DFT results

With transition-state theory on r²SCAN+rVV10, we obtain for the etch step (*CH2)(*O)2SiF + HF(g) + NH3(g) → (*O)2SiF2 + *CH3 + NH3(g) (HF breaking the Si-C back bond, with NH3 as the proton's relay; CH2 in place of one of the site's O neighbours) on hydroxylated α-cristobalite SiO$_2$(101) with 4.9 single silanols per nm² (1.63 nm² slab cell) (remark: this method missed its lab check on barriers) a log10 of the rate constant of crossing the barrier in s⁻¹ (from the adsorbed state, 25 °C) of -24.3, a log10 of the rate constant of crossing the barrier in s⁻¹ (from the adsorbed state, 250 °C) of -8.7 and a log10 of the rate constant of crossing the barrier in s⁻¹ (from the adsorbed state, 600 °C) of -0.3.